DFT results

formula	symmetry	theory	remark	magnetic moment [μB per atom]
orthorhombic KVS2	Pna21	r²SCAN	-	0.50
monoclinic Ag3BiI6	C2	r2SCAN+rVV10	-	0.00
tetragonal NaGdO2	I41/amd	GGA-PBE	-	0.00
tetragonal iron(II) oxide	P42/mmc	r2SCAN+rVV10	-	0.00
monoclinic NaCuZnS2	P2/m	r²SCAN	-	0.00
orthorhombic Li2CuTaTe4	P222	r2SCAN+rVV10	-	0.00
orthorhombic LiSr2AlO4	Cmc21	GGA-PBE	-	0.00
monoclinic LiPd2F6	C2/c	r²SCAN	-	0.00
monoclinic KCuCoF7	Pc	r2SCAN+U	-	0.00
rhombohedral Hf2BTe2	R-3m	r2SCAN+rVV10	-	0.00
orthorhombic LiV2O4	P21212	r2SCAN+U	-	0.43
rhombohedral UTa4C2N3	R-3m	r²SCAN	the magnetic order is undecided	0.00